Calculated properties

Task: estimate the r2SCAN+U result for triclinic O$_{32}$SnSr$_{16}$V$_7$ (#2).
Answer: maximum local magnetic moment 0.77 μB, saturation magnetization 0.00 T and lowest energy among non-FM spin configurations, referenced to FM -7 meV per magnetic atom

Q: What does r2SCAN+rVV10 give for Li2MnBr6 (R-3)?
A: The maximum local magnetic moment is 3.18 μB, the saturation magnetization is 0.16 T and the lowest energy among non-FM spin configurations, referenced to FM is 3 meV per magnetic atom.